Relaxed structures from a DFT study of CuI adsorbed on Al-terminated θ-CuAl2(001) precovered with 3.4 CH3CH(CH2)CH3 per nm²

They can include metastable forms and reference structures, such as a clean host or a free molecule. Learned potentials proposed many of the starting structures, and made any amorphous part.

A slab (Al64C20Cu25H45I), relaxed in rev-vdW-DF2 with the first 48 atoms held:
155
Lattice="12.0884 0 0 0 12.0884 0 0 0 27.5" pbc="T T F"
Al 3.979 0.957 6
Al 10.023 0.957 6
Al 0.957 2.065 6
Al 7.001 2.065 6
Al 5.088 3.979 6
Al 11.132 3.979 6
Al 2.065 5.088 6
Al 8.11 5.088 6
Al 3.979 7.001 6
Al 10.023 7.001 6
Al 0.957 8.11 6
Al 7.001 8.11 6
Al 5.088 10.023 6
Al 11.132 10.023 6
Al 2.065 11.132 6
Al 8.11 11.132 6
Cu 0 0 7.218
Cu 6.044 0 7.218
Cu 3.022 3.022 7.218
Cu 9.066 3.022 7.218
Cu 0 6.044 7.218
Cu 6.044 6.044 7.218
Cu 3.022 9.066 7.218
Cu 9.066 9.066 7.218
Al 2.065 0.957 8.435
Al 8.11 0.957 8.435
Al 5.088 2.065 8.435
Al 11.132 2.065 8.435
Al 0.957 3.979 8.435
Al 7.001 3.979 8.435
Al 3.979 5.088 8.435
Al 10.023 5.088 8.435
Al 2.065 7.001 8.435
Al 8.11 7.001 8.435
Al 5.088 8.11 8.435
Al 11.132 8.11 8.435
Al 0.957 10.023 8.435
Al 7.001 10.023 8.435
Al 3.979 11.132 8.435
Al 10.023 11.132 8.435
Cu 0 0 9.653
Cu 6.044 0 9.653
Cu 3.022 3.022 9.653
Cu 9.066 3.022 9.653
Cu 0 6.044 9.653
Cu 6.044 6.044 9.653
Cu 3.022 9.066 9.653
Cu 9.066 9.066 9.653
Al 10.022 0.914 10.818
Al 0.94 2.095 10.797
Al 6.97 2.056 10.778
Al 5.107 3.949 10.77
Al 11.159 3.993 10.792
Al 8.103 5.105 10.82
Al 3.991 7.014 10.825
Al 0.949 8.152 10.76
Al 5.123 9.995 10.834
Al 11.146 10.02 10.753
Al 4.012 0.977 10.889
Al 2.052 5.079 10.874
Al 10.034 7.007 10.869
Al 6.976 8.128 10.853
Al 2.07 11.124 10.885
Al 8.074 11.091 10.865
Cu 9.071 3.03 12.008
Cu 0.03 0.019 12.136
Cu 3 3.025 12.131
Cu 0.001 6.043 12.14
Cu 6.047 6.044 12.136
Cu 3.045 9.078 12.144
Cu 9.037 9.06 12.15
Cu 6.083 12.082 12.191
Al 3.952 5.059 13.038
Al 11.351 8.35 12.997
Al 3.957 11.183 13.048
Al 2.076 0.968 13.088
Al 8.212 0.98 13.106
Al 11.257 2.244 13.079
Al 6.835 3.776 13.05
Al 8.186 6.892 13.068
Al 2.046 6.994 13.054
Al 10.128 11.128 13.1
Al 10.076 5.067 13.208
Al 1.11 4.178 13.547
Al 4.679 7.672 13.502
Al 4.829 1.828 13.588
Al 1.164 10.245 13.585
Al 7.501 10.458 13.596
Cu 9.036 3.026 14.363
H 0.21 6.735 15.429
C 4.953 8.063 15.439
H 8.968 8.241 15.395
H 11.786 0.211 15.485
C 1.35 4.183 15.547
C 4.667 2.146 15.566
H 4.28 3.183 15.571
H 5.339 5.316 15.556
H 6.034 8.153 15.634
H 4.519 9.067 15.603
C 1.496 10.162 15.568
C 7.406 10.584 15.596
H 1.836 9.116 15.712
H 7.249 11.67 15.739
H 1.464 3.103 15.768
H 2.305 4.655 15.842
H 2.349 10.801 15.848
H 4.624 11.464 15.824
H 11.322 4.459 15.926
H 2.823 1.111 16.031
H 5.699 2.216 15.963
H 6.502 10.099 15.992
H 9.528 10.625 15.967
H 3.34 6.768 16.101
H 11.526 9.872 16.14
C 0.198 4.759 16.387
C 0.239 6.287 16.438
C 4.351 7.063 16.445
C 8.841 8.639 16.417
C 8.63 10.153 16.416
C 3.812 1.287 16.506
C 5.209 5.801 16.539
C 0.311 10.451 16.501
C 12.027 11.936 16.5
I 8.676 2.705 16.753
C 4.468 12.024 16.764
H 0.781 0.455 16.875
H 6.221 6.045 16.908
H 1.165 6.632 16.931
H 7.98 8.123 16.875
H 11.474 6.689 17.006
H 9.738 8.36 16.993
H 11.156 0.056 17.139
H 5.459 0.077 17.225
H 4.772 5.058 17.223
H 3.865 11.394 17.437
H 3.081 2.981 17.684
C 3.573 2.009 17.838
H 0.132 3.089 17.796
C 0.207 4.187 17.809
C 4.199 7.71 17.826
H 3.553 8.6 17.78
C 0.611 9.988 17.933
C 8.511 10.665 17.857
H 8.418 11.761 17.883
H 0.839 8.912 17.967
H 5.182 8.025 18.215
H 4.533 2.19 18.349
H 1.141 4.462 18.329
H 7.618 10.234 18.341
H 1.482 10.531 18.337
H 11.448 4.574 18.398
H 2.938 1.409 18.511
H 9.39 10.38 18.457
H 3.76 7.005 18.551
H 11.846 10.179 18.603

A slab (Al64C20Cu25H45I), relaxed in rev-vdW-DF2 with the first 48 atoms held:
155
Lattice="12.0884 0 0 0 12.0884 0 0 0 27.5" pbc="T T F"
Al 3.979 0.957 6
Al 10.023 0.957 6
Al 0.957 2.065 6
Al 7.001 2.065 6
Al 5.088 3.979 6
Al 11.132 3.979 6
Al 2.065 5.088 6
Al 8.11 5.088 6
Al 3.979 7.001 6
Al 10.023 7.001 6
Al 0.957 8.11 6
Al 7.001 8.11 6
Al 5.088 10.023 6
Al 11.132 10.023 6
Al 2.065 11.132 6
Al 8.11 11.132 6
Cu 0 0 7.218
Cu 6.044 0 7.218
Cu 3.022 3.022 7.218
Cu 9.066 3.022 7.218
Cu 0 6.044 7.218
Cu 6.044 6.044 7.218
Cu 3.022 9.066 7.218
Cu 9.066 9.066 7.218
Al 2.065 0.957 8.435
Al 8.11 0.957 8.435
Al 5.088 2.065 8.435
Al 11.132 2.065 8.435
Al 0.957 3.979 8.435
Al 7.001 3.979 8.435
Al 3.979 5.088 8.435
Al 10.023 5.088 8.435
Al 2.065 7.001 8.435
Al 8.11 7.001 8.435
Al 5.088 8.11 8.435
Al 11.132 8.11 8.435
Al 0.957 10.023 8.435
Al 7.001 10.023 8.435
Al 3.979 11.132 8.435
Al 10.023 11.132 8.435
Cu 0 0 9.653
Cu 6.044 0 9.653
Cu 3.022 3.022 9.653
Cu 9.066 3.022 9.653
Cu 0 6.044 9.653
Cu 6.044 6.044 9.653
Cu 3.022 9.066 9.653
Cu 9.066 9.066 9.653
Al 0.948 2.108 10.731
Al 11.151 3.986 10.742
Al 3.987 0.987 10.845
Al 6.977 2.107 10.831
Al 5.114 3.966 10.845
Al 10 6.95 10.828
Al 0.931 8.149 10.789
Al 6.974 8.08 10.829
Al 5.112 9.991 10.779
Al 11.139 10.038 10.789
Al 8.087 11.143 10.824
Al 10.031 0.954 10.858
Al 8.072 5.039 10.857
Al 2.073 5.083 10.886
Al 4.021 7.024 10.893
Al 2.045 11.122 10.871
Cu 9.039 9.03 12.008
Cu 9.091 3.015 12.108
Cu 0.025 6.084 12.13
Cu 2.979 9.082 12.13
Cu 12.065 12.078 12.132
Cu 6.021 0.07 12.162
Cu 3.032 3.038 12.171
Cu 6.097 6.028 12.231
Al 2.006 0.939 13.028
Al 8.18 0.892 13.043
Al 11.405 2.334 12.96
Al 3.932 11.114 13.025
Al 3.954 5.14 13.067
Al 10.118 5.113 13.085
Al 2.085 7.022 13.072
Al 11.238 8.301 13.061
Al 6.845 9.893 13.056
Al 10.042 11.134 13.187
Al 8.161 7.032 13.305
Al 4.841 7.921 13.549
Al 4.583 1.613 13.628
Al 1.163 4.264 13.611
Al 7.557 4.363 13.559
Al 1.027 10.227 13.589
Cu 9.057 9.171 14.357
H 9.781 2.449 15.238
H 6.888 2.775 15.442
H 0.171 6.789 15.438
H 11.985 0.561 15.485
C 7.308 3.794 15.457
C 4.692 8.299 15.519
H 4.285 9.329 15.508
H 6.583 12.075 15.471
C 4.43 1.762 15.634
C 1.361 4.274 15.616
C 1.482 10.23 15.562
H 2.539 10.548 15.608
H 3.375 2.071 15.757
H 1.478 3.198 15.845
H 4.627 5.516 15.762
H 1.49 9.151 15.809
H 6.513 4.446 15.857
H 2.305 4.755 15.926
H 5.723 8.392 15.902
H 5.021 2.597 16.044
H 11.331 4.493 15.977
H 2.872 7.258 16.028
H 10.765 10.47 16.028
H 4.127 11.74 15.969
H 1.551 0.839 16.091
H 9.157 4.684 16.185
C 0.574 0.393 16.341
C 9.373 2.545 16.26
I 8.473 7.744 16.315
C 4.684 0.483 16.45
C 8.522 3.806 16.411
C 0.191 4.837 16.438
C 6.16 0.083 16.485
H 8.777 1.639 16.462
C 0.172 6.364 16.458
C 3.869 7.435 16.479
C 0.7 10.99 16.647
C 4.53 6.079 16.709
C 11.416 10.382 16.918
H 6.75 0.84 17.027
H 10.224 2.549 16.958
H 11.365 6.745 16.971
H 1.058 6.753 16.986
H 6.301 11.205 16.996
H 5.546 6.215 17.115
H 0.162 0.945 17.201
H 11.485 9.312 17.165
H 3.959 5.453 17.413
H 1.286 10.899 17.585
H 3.164 9.124 17.68
H 10.905 10.895 17.748
C 3.661 8.153 17.82
C 4.148 0.627 17.881
H 3.077 0.877 17.889
H 0.206 3.212 17.91
C 8.055 3.947 17.866
C 0.227 4.312 17.879
H 7.494 4.883 18.015
H 7.394 3.109 18.144
H 4.634 8.337 18.305
H 4.685 1.434 18.408
H 1.154 4.642 18.378
H 11.462 4.691 18.466
H 3.048 7.55 18.51
H 4.288 11.785 18.454
H 8.911 3.948 18.56

A slab (Al64C20Cu25H45I), relaxed in rev-vdW-DF2 with the first 48 atoms held:
155
Lattice="12.0884 0 0 0 12.0884 0 0 0 27.5" pbc="T T F"
Al 3.979 0.957 6
Al 10.023 0.957 6
Al 0.957 2.065 6
Al 7.001 2.065 6
Al 5.088 3.979 6
Al 11.132 3.979 6
Al 2.065 5.088 6
Al 8.11 5.088 6
Al 3.979 7.001 6
Al 10.023 7.001 6
Al 0.957 8.11 6
Al 7.001 8.11 6
Al 5.088 10.023 6
Al 11.132 10.023 6
Al 2.065 11.132 6
Al 8.11 11.132 6
Cu 0 0 7.218
Cu 6.044 0 7.218
Cu 3.022 3.022 7.218
Cu 9.066 3.022 7.218
Cu 0 6.044 7.218
Cu 6.044 6.044 7.218
Cu 3.022 9.066 7.218
Cu 9.066 9.066 7.218
Al 2.065 0.957 8.435
Al 8.11 0.957 8.435
Al 5.088 2.065 8.435
Al 11.132 2.065 8.435
Al 0.957 3.979 8.435
Al 7.001 3.979 8.435
Al 3.979 5.088 8.435
Al 10.023 5.088 8.435
Al 2.065 7.001 8.435
Al 8.11 7.001 8.435
Al 5.088 8.11 8.435
Al 11.132 8.11 8.435
Al 0.957 10.023 8.435
Al 7.001 10.023 8.435
Al 3.979 11.132 8.435
Al 10.023 11.132 8.435
Cu 0 0 9.653
Cu 6.044 0 9.653
Cu 3.022 3.022 9.653
Cu 9.066 3.022 9.653
Cu 0 6.044 9.653
Cu 6.044 6.044 9.653
Cu 3.022 9.066 9.653
Cu 9.066 9.066 9.653
Al 10.02 0.91 10.817
Al 0.942 2.095 10.8
Al 6.969 2.055 10.783
Al 5.105 3.95 10.772
Al 11.159 3.988 10.79
Al 8.102 5.104 10.815
Al 3.988 7.015 10.828
Al 0.954 8.148 10.761
Al 5.124 9.998 10.832
Al 11.15 10.018 10.753
Al 4.015 0.978 10.888
Al 2.05 5.08 10.877
Al 10.036 7.005 10.867
Al 6.976 8.129 10.858
Al 2.075 11.126 10.887
Al 8.074 11.087 10.866
Cu 9.063 3.024 12.006
Cu 0.032 0.02 12.133
Cu 3.001 3.028 12.131
Cu 6.037 6.046 12.132
Cu 12.086 6.039 12.136
Cu 3.047 9.085 12.151
Cu 9.044 9.056 12.151
Cu 6.086 12.083 12.191
Al 3.943 5.065 13.042
Al 11.365 8.349 12.995
Al 2.084 0.967 13.086
Al 8.211 0.976 13.112
Al 11.244 2.231 13.078
Al 6.84 3.799 13.058
Al 8.193 6.883 13.056
Al 2.027 7.004 13.076
Al 10.134 11.127 13.103
Al 3.969 11.18 13.061
Al 10.07 5.054 13.196
Al 1.091 4.167 13.535
Al 4.648 7.691 13.505
Al 4.828 1.832 13.582
Al 1.167 10.259 13.576
Al 7.512 10.455 13.594
Cu 9.023 3.024 14.363
H 11.744 6.381 15.382
C 5.226 7.757 15.417
H 6.326 7.843 15.373
H 9.183 8.393 15.365
H 11.91 0.333 15.522
C 1.335 4.16 15.533
C 4.72 2.181 15.559
H 4.384 3.239 15.566
H 4.621 5.662 15.586
C 1.485 10.188 15.559
C 7.365 10.549 15.591
H 1.655 3.117 15.723
H 1.808 9.139 15.708
H 7.114 11.616 15.739
H 2.182 4.798 15.839
H 5.761 2.205 15.933
H 11.315 3.938 15.934
H 4.862 8.68 15.901
H 2.345 10.814 15.85
H 4.578 11.501 15.866
H 6.495 9.983 15.958
H 9.455 10.802 16.043
H 2.845 1.226 16.076
H 11.485 9.987 16.052
C 4.827 6.527 16.261
C 0.09 4.471 16.379
C 11.837 5.963 16.4
H 2.724 7.106 16.361
C 8.974 8.733 16.394
C 8.601 10.215 16.439
C 3.849 1.369 16.527
C 0.288 10.496 16.468
C 12.085 11.998 16.526
H 6.864 5.821 16.631
I 8.647 2.573 16.735
H 8.155 8.113 16.794
C 4.452 12.081 16.797
H 10.885 6.141 16.923
H 0.534 6.537 16.92
H 0.852 0.448 16.968
C 3.545 6.816 17.038
H 9.871 8.527 16.999
H 11.196 0.134 17.137
C 5.954 6.081 17.196
H 5.449 0.098 17.253
H 3.825 11.489 17.482
H 3.215 5.941 17.619
H 3.223 3.115 17.686
H 3.707 7.652 17.74
H 0.421 2.863 17.823
C 0.239 3.949 17.813
H 5.66 5.192 17.776
C 3.671 2.125 17.851
H 6.209 6.885 17.906
H 0.669 8.856 17.866
C 0.514 9.945 17.882
C 8.378 10.652 17.893
H 8.16 11.727 17.956
H 4.65 2.269 18.336
H 1.085 4.442 18.32
H 7.527 10.101 18.329
H 1.408 10.406 18.334
H 11.416 4.143 18.398
H 3.023 1.569 18.548
H 11.745 10.16 18.539
H 9.266 10.445 18.512

A slab (Al64C20Cu25H45I), relaxed in rev-vdW-DF2 with the first 48 atoms held:
155
Lattice="12.0884 0 0 0 12.0884 0 0 0 27.5" pbc="T T F"
Al 3.979 0.957 6
Al 10.023 0.957 6
Al 0.957 2.065 6
Al 7.001 2.065 6
Al 5.088 3.979 6
Al 11.132 3.979 6
Al 2.065 5.088 6
Al 8.11 5.088 6
Al 3.979 7.001 6
Al 10.023 7.001 6
Al 0.957 8.11 6
Al 7.001 8.11 6
Al 5.088 10.023 6
Al 11.132 10.023 6
Al 2.065 11.132 6
Al 8.11 11.132 6
Cu 0 0 7.218
Cu 6.044 0 7.218
Cu 3.022 3.022 7.218
Cu 9.066 3.022 7.218
Cu 0 6.044 7.218
Cu 6.044 6.044 7.218
Cu 3.022 9.066 7.218
Cu 9.066 9.066 7.218
Al 2.065 0.957 8.435
Al 8.11 0.957 8.435
Al 5.088 2.065 8.435
Al 11.132 2.065 8.435
Al 0.957 3.979 8.435
Al 7.001 3.979 8.435
Al 3.979 5.088 8.435
Al 10.023 5.088 8.435
Al 2.065 7.001 8.435
Al 8.11 7.001 8.435
Al 5.088 8.11 8.435
Al 11.132 8.11 8.435
Al 0.957 10.023 8.435
Al 7.001 10.023 8.435
Al 3.979 11.132 8.435
Al 10.023 11.132 8.435
Cu 0 0 9.653
Cu 6.044 0 9.653
Cu 3.022 3.022 9.653
Cu 9.066 3.022 9.653
Cu 0 6.044 9.653
Cu 6.044 6.044 9.653
Cu 3.022 9.066 9.653
Cu 9.066 9.066 9.653
Al 10.022 0.914 10.818
Al 0.94 2.095 10.797
Al 6.97 2.057 10.777
Al 5.106 3.95 10.77
Al 11.159 3.993 10.792
Al 8.103 5.106 10.82
Al 3.992 7.015 10.826
Al 0.948 8.152 10.761
Al 5.123 9.995 10.834
Al 11.146 10.021 10.754
Al 4.012 0.977 10.888
Al 2.052 5.079 10.874
Al 10.034 7.008 10.869
Al 6.976 8.128 10.853
Al 2.069 11.123 10.886
Al 8.073 11.091 10.865
Cu 9.071 3.031 12.007
Cu 0.029 0.019 12.136
Cu 2.998 3.026 12.131
Cu 0.001 6.045 12.139
Cu 6.047 6.044 12.136
Cu 3.046 9.078 12.145
Cu 9.035 9.061 12.151
Cu 6.083 12.084 12.191
Al 6.837 3.776 13.049
Al 3.952 5.059 13.039
Al 11.349 8.351 12.997
Al 3.957 11.184 13.049
Al 2.076 0.969 13.088
Al 8.211 0.981 13.106
Al 11.257 2.245 13.079
Al 8.186 6.892 13.068
Al 2.047 6.994 13.052
Al 10.127 11.129 13.1
Al 10.077 5.068 13.208
Al 1.109 4.179 13.547
Al 4.681 7.672 13.503
Al 4.828 1.829 13.587
Al 1.163 10.245 13.585
Al 7.499 10.461 13.597
Cu 9.037 3.028 14.362
H 0.256 6.766 15.418
C 4.955 8.055 15.442
H 8.963 8.248 15.401
H 11.782 0.214 15.48
C 1.341 4.188 15.548
H 5.43 5.32 15.545
C 4.668 2.154 15.564
H 4.285 3.193 15.566
H 6.035 8.174 15.631
H 4.496 9.046 15.616
C 1.495 10.167 15.569
C 7.402 10.592 15.597
H 1.837 9.123 15.716
H 7.245 11.679 15.737
H 1.43 3.107 15.775
H 2.306 4.641 15.843
H 2.348 10.808 15.845
H 4.617 11.473 15.834
H 11.318 4.513 15.921
H 2.82 1.127 16.03
H 5.699 2.221 15.961
H 6.498 10.108 15.993
H 9.524 10.634 15.969
H 3.386 6.706 16.1
H 11.527 9.878 16.145
C 0.2 4.794 16.382
C 0.276 6.32 16.429
C 4.389 7.031 16.444
C 8.837 8.649 16.422
C 8.626 10.162 16.418
C 3.809 1.301 16.506
C 5.287 5.797 16.531
C 0.312 10.459 16.503
C 12.026 11.944 16.496
I 8.679 2.717 16.754
C 4.461 12.037 16.771
H 0.78 0.465 16.867
H 6.291 6.072 16.898
H 1.208 6.646 16.921
H 7.976 8.134 16.883
H 11.518 6.744 16.993
H 9.735 8.371 16.998
H 11.155 0.064 17.137
H 5.451 0.089 17.233
H 4.876 5.037 17.213
H 3.855 11.412 17.445
H 3.081 3.003 17.675
C 3.569 2.03 17.835
H 0.095 3.131 17.797
C 0.193 4.227 17.807
C 4.218 7.667 17.829
H 3.543 8.535 17.788
C 0.615 10.002 17.936
C 8.507 10.678 17.858
H 8.413 11.774 17.881
H 0.845 8.927 17.974
H 5.191 8.012 18.217
H 4.529 2.21 18.347
H 1.132 4.484 18.327
H 7.614 10.247 18.343
H 1.486 10.548 18.336
H 11.443 4.635 18.392
H 2.93 1.436 18.509
H 9.386 10.394 18.459
H 3.804 6.944 18.551
H 11.852 10.195 18.607

A slab (Al64C20Cu25H45I), relaxed in rev-vdW-DF2 with the first 48 atoms held:
155
Lattice="12.0884 0 0 0 12.0884 0 0 0 27.5" pbc="T T F"
Al 3.979 0.957 6
Al 10.023 0.957 6
Al 0.957 2.065 6
Al 7.001 2.065 6
Al 5.088 3.979 6
Al 11.132 3.979 6
Al 2.065 5.088 6
Al 8.11 5.088 6
Al 3.979 7.001 6
Al 10.023 7.001 6
Al 0.957 8.11 6
Al 7.001 8.11 6
Al 5.088 10.023 6
Al 11.132 10.023 6
Al 2.065 11.132 6
Al 8.11 11.132 6
Cu 0 0 7.218
Cu 6.044 0 7.218
Cu 3.022 3.022 7.218
Cu 9.066 3.022 7.218
Cu 0 6.044 7.218
Cu 6.044 6.044 7.218
Cu 3.022 9.066 7.218
Cu 9.066 9.066 7.218
Al 2.065 0.957 8.435
Al 8.11 0.957 8.435
Al 5.088 2.065 8.435
Al 11.132 2.065 8.435
Al 0.957 3.979 8.435
Al 7.001 3.979 8.435
Al 3.979 5.088 8.435
Al 10.023 5.088 8.435
Al 2.065 7.001 8.435
Al 8.11 7.001 8.435
Al 5.088 8.11 8.435
Al 11.132 8.11 8.435
Al 0.957 10.023 8.435
Al 7.001 10.023 8.435
Al 3.979 11.132 8.435
Al 10.023 11.132 8.435
Cu 0 0 9.653
Cu 6.044 0 9.653
Cu 3.022 3.022 9.653
Cu 9.066 3.022 9.653
Cu 0 6.044 9.653
Cu 6.044 6.044 9.653
Cu 3.022 9.066 9.653
Cu 9.066 9.066 9.653
Al 3.985 0.945 10.842
Al 10.021 0.934 10.824
Al 0.959 2.096 10.788
Al 6.989 2.09 10.769
Al 5.113 3.98 10.754
Al 11.164 3.971 10.759
Al 0.957 8.149 10.755
Al 5.125 10 10.836
Al 11.148 10.02 10.754
Al 2.073 5.088 10.866
Al 8.084 5.078 10.877
Al 4.013 7.028 10.852
Al 10.014 7.006 10.856
Al 6.986 8.13 10.857
Al 2.057 11.098 10.896
Al 8.086 11.095 10.852
Cu 0.041 0.023 12.124
Cu 3.008 3.037 12.116
Cu 9.063 3.052 12.112
Cu 0.023 6.042 12.113
Cu 6.06 6.063 12.172
Cu 3.051 9.076 12.166
Cu 9.041 9.084 12.163
Cu 6.095 12.08 12.155
Al 8.235 0.992 13.035
Al 5.28 2.292 13.003
Al 11.303 2.276 12.995
Al 11.372 8.347 12.99
Al 2.128 0.974 13.084
Al 3.988 5.026 13.086
Al 10.08 5.093 13.08
Al 8.213 6.942 13.079
Al 2.037 6.976 13.057
Al 10.15 11.14 13.116
Al 3.985 11.208 13.075
Al 1.123 4.153 13.548
Al 7.208 4.16 13.535
Al 4.617 7.645 13.563
Al 1.183 10.287 13.568
Al 7.523 10.519 13.618
H 7.221 1.972 15.223
H 11.653 6.216 15.289
H 9.327 8.709 15.341
H 0.173 0.728 15.442
C 1.348 4.112 15.548
C 5.037 7.875 15.503
C 7.551 4.085 15.574
H 8.599 4.499 15.597
H 6.14 7.862 15.561
C 1.349 10.277 15.569
C 7.218 10.602 15.598
H 1.708 3.079 15.732
H 6.903 11.654 15.747
H 4.722 8.89 15.81
H 1.465 9.2 15.782
H 11.305 10.53 15.824
H 11.342 3.755 15.915
H 2.156 4.779 15.889
H 2.38 7.103 15.864
H 6.341 9.996 15.867
H 2.281 10.764 15.911
H 6.777 4.8 15.951
H 9.561 2.238 16.059
C 7.415 2.64 16.101
H 4.55 5.835 16.086
C 11.716 5.832 16.323
H 9.203 10.979 16.35
C 0.18 0.26 16.443
C 0.069 4.365 16.364
C 8.919 8.852 16.357
C 0.149 10.823 16.356
H 5.281 2.842 16.524
C 4.46 6.862 16.507
H 8.124 8.103 16.515
C 8.377 10.269 16.554
C 8.705 2.126 16.746
H 10.733 5.966 16.8
C 2.988 7.139 16.785
H 0.339 6.471 16.87
H 1.095 0.594 16.961
H 11.403 0.652 17.001
H 8.617 1.061 17.007
C 6.201 2.486 17.02
H 9.716 8.619 17.079
H 2.871 8.143 17.224
H 6.05 1.433 17.303
Cu 8.2 5.138 17.309
H 2.57 6.41 17.495
H 8.94 2.686 17.668
H 6.309 6.709 17.683
H 0.004 9.114 17.716
C 0.234 3.908 17.819
C 5.234 6.905 17.826
C 0.081 10.211 17.76
H 0.491 2.84 17.875
H 6.337 3.075 17.943
C 7.937 10.456 18.013
H 7.55 11.47 18.195
H 1.044 4.475 18.307
H 5.146 7.901 18.292
H 7.137 9.74 18.264
H 0.99 10.464 18.331
H 11.302 10.591 18.324
H 11.402 4.079 18.4
H 4.854 6.161 18.545
H 8.771 10.275 18.709
I 8.896 5.971 19.433

A slab (Al64C20Cu24H45), relaxed in rev-vdW-DF2 with the first 48 atoms held:
153
Lattice="12.0884 0 0 0 12.0884 0 0 0 27.5" pbc="T T F"
Al 3.979 0.957 6
Al 10.023 0.957 6
Al 0.957 2.065 6
Al 7.001 2.065 6
Al 5.088 3.979 6
Al 11.132 3.979 6
Al 2.065 5.088 6
Al 8.11 5.088 6
Al 3.979 7.001 6
Al 10.023 7.001 6
Al 0.957 8.11 6
Al 7.001 8.11 6
Al 5.088 10.023 6
Al 11.132 10.023 6
Al 2.065 11.132 6
Al 8.11 11.132 6
Cu 0 0 7.218
Cu 6.044 0 7.218
Cu 3.022 3.022 7.218
Cu 9.066 3.022 7.218
Cu 0 6.044 7.218
Cu 6.044 6.044 7.218
Cu 3.022 9.066 7.218
Cu 9.066 9.066 7.218
Al 2.065 0.957 8.435
Al 8.11 0.957 8.435
Al 5.088 2.065 8.435
Al 11.132 2.065 8.435
Al 0.957 3.979 8.435
Al 7.001 3.979 8.435
Al 3.979 5.088 8.435
Al 10.023 5.088 8.435
Al 2.065 7.001 8.435
Al 8.11 7.001 8.435
Al 5.088 8.11 8.435
Al 11.132 8.11 8.435
Al 0.957 10.023 8.435
Al 7.001 10.023 8.435
Al 3.979 11.132 8.435
Al 10.023 11.132 8.435
Cu 0 0 9.653
Cu 6.044 0 9.653
Cu 3.022 3.022 9.653
Cu 9.066 3.022 9.653
Cu 0 6.044 9.653
Cu 6.044 6.044 9.653
Cu 3.022 9.066 9.653
Cu 9.066 9.066 9.653
Al 6.976 2.067 10.749
Al 10.018 0.934 10.825
Al 0.946 2.098 10.777
Al 5.101 3.953 10.754
Al 11.152 3.984 10.775
Al 8.107 5.092 10.85
Al 3.993 7.018 10.826
Al 0.948 8.153 10.759
Al 5.127 9.989 10.831
Al 11.144 10.019 10.755
Al 4.011 0.978 10.886
Al 2.055 5.08 10.87
Al 10.025 7.013 10.86
Al 6.982 8.123 10.855
Al 2.071 11.123 10.88
Al 8.078 11.098 10.854
Cu 0.032 0.008 12.128
Cu 3.01 3.023 12.139
Cu 9.075 3.041 12.104
Cu 0.007 6.046 12.128
Cu 6.045 6.048 12.143
Cu 3.047 9.078 12.141
Cu 9.032 9.072 12.161
Cu 6.07 12.082 12.173
Al 8.206 0.994 13.046
Al 11.31 2.276 13
Al 6.78 3.716 12.99
Al 3.946 5.066 13.031
Al 11.338 8.338 12.996
Al 3.954 11.181 13.041
Al 2.073 0.966 13.077
Al 10.053 5.081 13.137
Al 8.183 6.907 13.091
Al 2.038 7.005 13.053
Al 10.114 11.149 13.088
Al 1.127 4.179 13.537
Al 4.672 7.675 13.506
Al 4.825 1.811 13.617
Al 1.164 10.234 13.562
Al 7.482 10.481 13.577
C 4.899 8.091 15.448
H 11.856 0.28 15.481
C 1.274 4.191 15.546
H 0.128 6.718 15.506
H 8.935 8.34 15.538
C 4.704 2.089 15.611
H 4.422 3.159 15.64
H 5.054 5.336 15.629
H 4.528 9.125 15.567
C 1.446 10.145 15.554
C 7.328 10.639 15.572
H 11.206 4.412 15.688
H 5.975 8.114 15.69
H 1.756 9.09 15.703
H 7.089 11.714 15.681
H 1.459 3.123 15.772
H 2.163 4.741 15.905
H 2.306 10.761 15.859
H 9.449 10.761 15.948
H 4.521 11.424 15.936
H 2.8 1.155 16.026
H 5.742 2.053 16.001
H 11.444 9.938 16.039
H 6.452 10.103 15.964
H 3.163 6.949 16.081
C 0.018 4.674 16.291
C 8.557 10.306 16.426
C 3.775 1.298 16.54
C 0.028 6.192 16.472
C 4.185 7.169 16.453
C 8.797 8.8 16.532
C 0.243 10.458 16.454
C 12.033 11.96 16.491
C 4.933 5.846 16.601
H 0.799 0.419 16.924
C 4.351 12.01 16.855
H 5.948 6.021 16.998
H 11.19 6.548 16.952
H 7.938 8.304 17.016
H 11.146 0.095 17.106
H 0.879 6.494 17.107
H 9.694 8.576 17.13
H 4.415 5.155 17.283
H 5.325 0.022 17.361
H 11.889 2.881 17.524
H 3.687 11.428 17.512
H 3.057 3.043 17.649
C 11.947 3.974 17.646
H 3.471 8.793 17.731
C 3.508 2.059 17.845
C 4.042 7.856 17.817
C 8.422 10.924 17.825
H 8.313 12.018 17.767
H 0.64 8.846 17.881
C 0.461 9.932 17.878
H 11.035 4.31 18.166
H 5.035 8.101 18.23
H 0.721 4.195 18.297
H 1.339 10.418 18.337
H 7.531 10.523 18.335
H 4.452 2.22 18.391
H 2.827 1.497 18.505
H 3.525 7.205 18.541
H 11.679 10.138 18.523
H 9.3 10.7 18.452
